Simulation summary

r2SCAN+rVV10+SOC gives Pb4SnGeBr12 (C2/m) (remark: doubtful: it includes the strain energy of another functional's geometry) an alloy formation enthalpy from the R-3m parent compounds Pb2SnBr6 and Pb2GeBr6 of -0.706 meV/atom.